compound & symmetry & case & method & remark & result \\
\hline
bare Mo(110) & - & reaction SiPh(OMe)3 → SiPh(OMe)2* + OMe* (SiPh(OMe)3 = trimethoxy(phenyl)silane), 1.12 nm² cell, gas at 10 Pa & transition-state theory on optB88-vdW//r²SCAN+rVV10 & r2SCAN+rVV10 missed its lab check on sticking probabilities; crowded by its periodic images; the product can fall back, so it assumes a further step that takes 1 s & log10 of the net rate per site in s⁻¹ at 150 °C, ignoring competing reactions 4.3; log10 of the net rate per site in s⁻¹ at 250 °C, ignoring competing reactions 4.1; log10 of the net rate per site in s⁻¹ at 350 °C, ignoring competing reactions 3.8; log10 of the net rate per site in s⁻¹ at 450 °C, ignoring competing reactions 3.3 \\
gas-phase reaction SiH2(NHtBu)2 + NH3 → SiH2(NH2)(NHtBu) + tBuNH2 & - & - & transition-state theory on ωB97M(2)//PBE0-D3(BJ) & not checked against measurements; the barrier from the reactants' complex may be much higher & log10 of the rate per molecule in s⁻¹ at a co-reactant partial pressure of 100 Pa and 200 °C -11.3; log10 of the rate per molecule in s⁻¹ at a co-reactant partial pressure of 100 Pa and 300 °C -9.0; log10 of the rate per molecule in s⁻¹ at a co-reactant partial pressure of 100 Pa and 400 °C -7.4 \\
alpha-Al2O3 & R-3c & C on O's site, charge -2, C1 symmetry, local vibrational mode: the 2nd highest of 2 & r2SCAN & its lab check passed, but had no case like this; may lie within the host's longitudinal optical band & harmonic vibrational frequency shift on substituting ¹³C for the defect's ¹²C -22.5 cm-1 \\
amorphous phase of Si3N4 & - & one H2 molecule & transition-state theory on r²SCAN on r²SCAN+rVV10 geometries & not checked against measurements; a learned potential made the glass; for the intact gas, which may also react with the glass; uncertain by an order of magnitude or more; a real film may be far more permeable; in some cells the gas reacts beyond the saddle & base-10 logarithm of the dilute-gas permeability P in mol/(m s Pa) at 25 °C, median across 5 cells -64.9; base-10 logarithm of the dilute-gas permeability P in mol/(m s Pa) at 200 °C, median across 5 cells -45.9; base-10 logarithm of the dilute-gas permeability P in mol/(m s Pa) at 400 °C, median across 5 cells -36.3; base-10 logarithm of the dilute-gas permeability P in mol/(m s Pa) at 900 °C, median across 5 cells -26.6 \\
gaseous YMe & - & name: methylyttrium & binary-encounter-Bethe (BEB) theory on Hartree-Fock orbitals with an ωB97M-V threshold & not checked against measurements; Hartree-Fock's electronic state may differ from DFT's & σ_ion (total, electron impact, 8 eV) 1.51 Å²; σ_ion (total, electron impact, 10 eV) 2.89 Å²; σ_ion (total, electron impact, 12 eV) 4.14 Å²; σ_ion (total, electron impact, 15 eV) 5.58 Å²; σ_ion (total, electron impact, 20 eV) 7.46 Å²; σ_ion (total, electron impact, 30 eV) 9.15 Å² \\
Sc adatom on the Sc/Si-terminated (010) surface of CrB-type ScSi & - & most stable bulk-truncated termination & RPBE + transition-state theory with r²SCAN vibrations & the same calculation in r2SCAN missed its lab check on pure metals' adatoms; uses lower magnetic states in which it wasn't relaxed & log10 of the single-defect diffusivity transverse to [001] in cm² s⁻¹ at 300 °C -7.3; log₁₀ δD (surface mass transport, cm³/s, 100 °C, across [001], stoichiometric) -51.9; log₁₀ δD (surface mass transport, cm³/s, 300 °C, across [001], stoichiometric) -37.0; log₁₀ δD (surface mass transport, cm³/s, 400 °C, across [001], stoichiometric) -32.9 \\
gas-phase dissociative ionization e⁻ + Htfac → CH3C(O)CHC(CF2)OH + F⁺ + 2 e⁻ & - & parent molecule: trifluoroacetylacetone (enol) & r²SCAN-D4//ωB97X-D3(BJ) & - & thermochemical threshold at 0 K 22.23 eV \\
Y5Pd2In4 & Pbam, #55 & after r2SCAN structural relaxation, unit cell with c < a < b & r²SCAN+SOC & - & product of bulk resistivity and electron mean free path for current along a, with constant mean free path 29.3 ×10⁻¹⁶ Ω m²; product of bulk resistivity and electron mean free path for current along b, with constant mean free path 49.7 ×10⁻¹⁶ Ω m²; resistivity–mean free path product for transport along c, constant-λ approximation 14.8 ×10⁻¹⁶ Ω m²; resistivity times electron mean free path (same λ for all states, from the directional mean of the conductivity) 24.6 ×10⁻¹⁶ Ω m² \\
dissociation of AlBr3(C2H4)⁺ into AlBr3⁺ and C2H4 in the gas phase & - & - & ωB97M-V//ωB97X-D3(BJ) & not checked against measurements & energy change on dissociation at 0 K 1.33 eV \\
a-SiO2 slab with 4.1 surface OH per nm² & - & reaction O-H* + MoO2Cl2 → O-MoO2Cl* + HCl at a full inhibitor layer of aniline (bound by aniline + OH* → C6H6N* + H2O; 3.4 per nm²), 1.45 nm² periodic slab model & r²SCAN+rVV10 & not checked against measurements; one patch of a glass that a learned potential made; the slab has a lower form & apparent activation energy relative to the separated reactants 1.05 eV; reaction barrier from the adsorbed state 1.64 eV; reaction energy before product desorption, relative to the separated reactants -0.12 eV; E(separated products) − E(separated reactants) 0.23 eV \\
H2 adsorbed on Ru(0001) with an H precoverage of 13.8 nm⁻² & - & periodic surface cell of 1.02 square nanometres & RPBE//rev-vdW-DF2 & the same calculation in rev-vdW-DF2 missed its lab check on clean surfaces & adsorption energy, with more negative values meaning stronger binding 0.04 eV \\
gaseous B(OH)3 & - & name: trihydroxyborane & B2GP-PLYP-D3(BJ)//ωB97X-D3(BJ) & not checked against measurements & ionisation energy (vertical) 12.41 eV; AIE 11.66 eV \\
zinc-blende SiGe & F-43m & vacancy of Ge next to interstitial F, an ordered alloy, charge -1, spin 1, about Cs symmetry, nucleus: Si with 4 Ge at 2.40 Å, 6.09 Å from the atom with the most spin, mean of 2 alike & PBEsol on HSE06 geometries & the isotropic part lacks core polarization & ²⁹Si isotropic hyperfine coupling constant -7.30 MHz; A_dip(²⁹Si) (A∥ = A_iso + 2A_dip) -0.72 MHz \\
P42/nmc tetragonal HfO2, Eu on 12.5% of cation sites, compensating O vacancies on 3.12% of O sites & - & 0 GPa, Hf28Eu4O62 quasirandom supercell, single configuration & r²SCAN+rVV10 & the tetragonal cell is distorted, and is tetragonal only on average & density ρ 10.145 g cm⁻³; effective IR-active phonon frequency 243 cm-1 \\
InGaZnO4 (amorphous) & - & O atom (bonded to 2 Ga and 1 Zn; 2.71 Å from the defect) at an O vacancy (charge 0; the missing O was bonded to 1 Ga and 3 Zn; nearest metals Ga at 1.5 Å, Zn at 1.5 Å, Zn at 2.6 Å, Zn at 2.7 Å and Ga at 3.6 Å) & r2SCAN & not checked against measurements; a learned potential made the glass; with the core hole its sign may differ & initial-state O 1s core-level binding energy shift relative to the O average in the defect-free film 0.55 eV; initial-state chemical shift of the O 1s XPS binding energy from the same atom's defect-free value 0.14 eV \\
electron-induced heterolytic cleavage GeHCl2 → GeHCl⁺ + Cl⁻ in the gas phase & - & - & PBE0-D3(BJ)//ωB97X-D3(BJ) & not checked against measurements & thermochemical threshold at 0 K 8.45 eV \\
a-SiCN:H with 39 at.% H (modeled as Si36N22C28H54) & - & reaction Si-N + H2 → Si-H + H-N of one molecule with one Si-N bond, attack on Si bonded to 1 N and 3 C, at one 1.79 Å bond chosen for a low-energy TS, the leaving N linking 3 Si with angles of 106° and 115° to that bond & transition-state theory on r²SCAN+rVV10 & not checked against measurements; the glass is a bond-switching model; other bonds change too; may be several orders of magnitude too high; the highest of 2 saddles; rough, as the saddle's unstable mode wasn't resolved; no tunnelling or back reaction & common logarithm of the rate constant in s⁻¹ at T = 25 °C, given a molecule neighboring the bond -22.7; log10 of the reaction rate per bond in s⁻¹ at 25 °C, in equilibrium with the gas at 1 bar -24.1 \\
(2×1) Ge(100) with one bromine atom chemisorbed on each atom of the surface dimers & - & etch step (*Ge)GeBr3 → *GeBr + GeBr2(g) (GeBr2 leaving; once the site has reacted with 2 Br2), lateral cell size: 1.28 nm² & HSE06-D3(BJ)//r²SCAN+rVV10 & r2SCAN+rVV10 missed its lab check on desorption; includes the strain of a crowded layer; may include the relief of strain in an etched pit; other bonds change too & reaction energy to separated products 0.07 eV; energy required to desorb the volatile reaction product 0.55 eV \\
an O vacancy with 2 N in place of 2 O beside it near the interface of amorphous SiO2 on amorphous InGaZnO4 (model 2) & - & 1.2 Å into the amorphous InGaZnO4 from interface 1 & HSE06 & one site in one model; shallow levels aren't counted; includes a wider rearrangement of the stack & thermodynamically stable charge state with EF at the valence band maximum of amorphous InGaZnO4 3 e; equilibrium charge state at EF = EC in a-InGaZnO4 0.00 e \\
C-substituted ZrO2 with the tetragonal P42/nmc structure and an C cation fraction of 6.25% & - & 0 GPa, Zr30C2O64 quasirandom supercell, single configuration & r²SCAN+rVV10 & the tetragonal cell is distorted, and is tetragonal only on average & cell volume normalized per cation site 33.78 Å^3 \\
wurtzite GaN(0001) film sandwiched between two Al(111) electrodes under short-circuit boundary conditions & - & 8 cation planes thick, fcc Al strained to fit the film, single domain, planes counted from the interface that the polarization points away from & r²SCAN+rVV10 & not checked against measurements; an electrode reconstructed; an interface reacted & Bader charge averaged over the cations in cation plane 7 1.61 e; Bader charge averaged over the cations in cation plane 8 1.05 e \\
cubic BAs & - & phosphorus interstitial (P_i), q = -1, defect density 1×10²⁰ cm⁻³, without phonon-carrier scattering & PBEsol (partly with r²SCAN force constants) + T-matrix and Boltzmann transport & the same calculation in r2SCAN missed its lab check on dopants that give free carriers; from a small supercell, whose images affect the defect strongly & 200 K lattice thermal conductivity 176 W/(m·K); 400 K lattice thermal conductivity 100 W/(m·K); 600 K lattice thermal conductivity 78.2 W/(m·K) \\
InMe3 adsorbed on hydroxylated monoclinic HfO2(-111), with 2.3 terminal OH and 2.3 bridging OH per nm² & - & coverage 0.76 per nm², intact & RPA+rSE@PBEsol//r²SCAN+rVV10 & not checked against measurements & Ead (negative values indicate attraction to the surface) -1.37 eV \\
the reaction Al(C2H5)Br2* → AlBr2* + C2H5* on Al-terminated γ-TiAl(110) & - & - & harmonic transition-state theory on RPBE//rev-vdW-DF2 & - & decadic logarithm of the forward rate coefficient in s⁻¹ at 200 °C 8.8; decadic logarithm of the forward rate coefficient in s⁻¹ at 300 °C 9.4; decadic logarithm of the forward rate coefficient in s⁻¹ at 400 °C 9.8; log10(k_rev/s⁻¹) at 300 °C, per site at unit coverages 9.8; log10 of the reactive sticking coefficient at 300 °C -0.8 \\
amorphous phase of MgSiO3 & - & reaction Mg-O + H2O → Mg-OH + H-O of one molecule with one Mg-O bond, one site picked for a low TS, d(Mg–O) = 1.91 Å, CN(attacked Mg) = 5 O, CN(leaving O) = 1 Si + 2 Mg, angles to the bond at O = 88°, 170° & transition-state theory on r²SCAN+rVV10 & not checked against measurements; a learned potential made the glass; other bonds change too; the search is unsure in glasses with a metal; includes the molecule's move from another atom, where it may react more easily; the attacked bond doesn't fully break; no tunnelling or back reaction & common logarithm of the rate constant in s⁻¹ at T = 400 °C, given a molecule neighboring the bond 9.0; common logarithm of the rate constant in s⁻¹ at T = 900 °C, given a molecule neighboring the bond 10.8 \\
amorphous multicomponent oxide with In, Ga and Zn cations in a mole ratio of 1:2:1 & - & O atom (bonded to 1 In, 1 Ga and 2 Zn at 1.89 to 2.20 Å), quenched structure 1, no defects & r2SCAN & such values missed their lab check; a learned potential made the glass & ¹⁷O C_Q -2.70 MHz; EFG asymmetry parameter η 0.61 \\
an O vacancy near the interface of monoclinic HfO2(001) on amorphous SiO2 & - & 0.6 Å into the amorphous SiO2 from interface 2, at a site bonded to 1 Hf + 1 Si & TASK & one site in one model; a metastable level in HSE06; not converged with the cell's size; the same calculation in HSE06 missed its lab check & Fermi level above the monoclinic HfO2 VBM at which charge states +2 and +1 have equal formation energy 3.73 eV \\
the reactant complex of the gas-phase protolysis PtCl2(CO)2 + (CH3)3CNH2 → Pt((CH3)3CNH)Cl(CO)2 + HCl & - & singlet & ωB97M-V//ωB97X-D3(BJ) & not checked against measurements & ΔH(298 K) relative to separated reactants -32.1 kJ/mol \\
CH2C on the N/Ti-terminated (100) surface of TiN & - & - & rev-vdW-DF2 & - & nearest-neighbour C_ads–N_surf distance 1.40 Å; nearest-neighbour C_ads–Ti_surf distance 2.10 Å; intramolecular C–C bond length of the adsorbed species 1.38 Å; length of the longest C-H bond within the adsorbed species 1.10 Å \\
reaction HMe-amd* → Me-amd* + H* on Si-terminated NiSi2(111) & - & HMe-amd: N,N'-dimethylacetamidine, Me-amd: N,N'-dimethylacetamidinate & r²SCAN+rVV10//rev-vdW-DF2 & not checked against measurements & reaction energy E_rxn, non-interacting separate adsorbates -0.45 eV \\
interstitial F in non-crystalline Ga-Zn oxide of metal ratio Ga:Zn = 2:1 & - & site of a twofold-coordinated fluoride anion at charge -1, F–Ga and F–Zn distances of 1.96 and 1.99 Å respectively, Fermi energy at the conduction band edge, with respect to ½F2 & r2SCAN & a learned potential made the glass; not checked against measurements; one site in one model & formation energy at charge -1 -3.31 eV \\
Rb + Sb system (two neutral atoms in free space) & - & for the lowest-energy unrestricted determinant found & scalar-relativistic r²SCAN & - & Nα − Nβ at R = 0.3 Å 4; Nα − Nβ at R = 0.35 Å 4; Nα − Nβ at R = 0.4 Å 2; Nα − Nβ at R = 0.45 Å 4; Nα − Nβ at R = 0.5 Å 4; Nα − Nβ at R = 0.6 Å 4 \\